In2Ga3AlP6 (space group P3m1) was studied in r²SCAN, where its density equals 4.081 g/cm³, its mean distance to the nearest neighbour equals 2.395 Å, its lattice constant a equals 3.951 Å, its lattice constant c equals 19.62 Å and its mean distance from the P site to its 4 nearest neighbours equals 2.432 Å.
Within PBE+D3(BJ), MoReS2Se2 (space group P3m1) is found to have a density of 7.711 g/cm³, a mean distance to the nearest neighbour of 2.437 Å, a lattice constant a of 3.180 Å, a lattice constant c of 12.40 Å and a mean distance from the Mo site to its 6 nearest neighbours of 2.459 Å.
Co2CuAl (space group P-6m2) was studied in PBE, where its density equals 7.272 g/cm³, its mean distance to the nearest neighbour equals 2.493 Å, its lattice constant a equals 2.615 Å, its lattice constant c equals 8.033 Å and its mean distance from the Cu site to its 12 nearest neighbours equals 2.584 Å.
Within PBEsol, In3Al3NSb5 (space group Pm) is found to have a density of 5.290 g/cm³, a mean distance to the nearest neighbour of 2.480 Å, a lattice constant a of 7.472 Å, a lattice constant b of 4.197 Å, a lattice constant c of 10.49 Å and a β of the conventional cell of 90.35 °.
Within PBE, Pb2RuNbO6 (space group P4/mmm) is found to have a density of 8.879 g/cm³, a mean distance to the nearest neighbour of 2.146 Å, a lattice constant a of 4.053 Å, a lattice constant c of 8.020 Å and a mean distance from the Pb site to its 12 nearest neighbours of 2.862 Å.
Within PBEsol, FeNiB (space group Ima2) is found to have a density of 8.043 g/cm³, a mean distance to the nearest neighbour of 2.112 Å, a lattice constant a of 4.186 Å, a lattice constant b of 4.987 Å, a lattice constant c of 4.958 Å and a mean distance from the Ni site to its 15 nearest neighbours of 2.454 Å.
Within PBEsol, TaSi2CGe2 (space group P3m1) is found to have a density of 6.108 g/cm³, a mean distance to the nearest neighbour of 2.179 Å, a lattice constant a of 3.734 Å, a lattice constant c of 8.878 Å and a mean distance from the Ta site to its 3 nearest neighbours of 2.156 Å.
La2YTi3O9 (space group P-3m1) was studied in PBE, where its density equals 5.953 g/cm³, its mean distance to the nearest neighbour equals 2.118 Å, its lattice constant a equals 5.568 Å, its lattice constant c equals 6.798 Å and its mean distance from the Ti site to its 6 nearest neighbours equals 1.967 Å.
RuAgCuIn (space group Pmmm) was studied in PBEsol, where its density equals 10.53 g/cm³, its mean distance to the nearest neighbour equals 2.716 Å, its lattice constant a equals 3.750 Å, its lattice constant b equals 3.930 Å, its lattice constant c equals 4.146 Å and its mean distance from the Ru site to its 12 nearest neighbours equals 2.789 Å.
Within r2SCAN+D3(BJ), ZrSnTe4 (space group P-3m1) is found to have a density of 6.251 g/cm³, a mean distance to the nearest neighbour of 2.923 Å, a lattice constant a of 4.050 Å, a lattice constant c of 13.47 Å and a mean distance from the Te site to its 3 nearest neighbours of 2.923 Å.
Within PBEsol, NaO3I (space group P213) is found to have a density of 4.219 g/cm³, a mean distance to the nearest neighbour of 1.949 Å, a lattice constant a of 6.779 Å and a mean distance from the I site to its 3 nearest neighbours of 1.833 Å. Measurements on NaO3I (orthorhombic, Pnma) find a density of 4.28 g/cm³ (298 K).
CuGeAl2Se5 (space group P3m1) was studied in rev-vdW-DF2, where its density equals 5.263 g/cm³, its mean distance to the nearest neighbour equals 2.563 Å, its lattice constant a equals 3.713 Å, its lattice constant c equals 15.45 Å and its mean distance from the Se site to its first shell of neighbours equals 2.647 Å.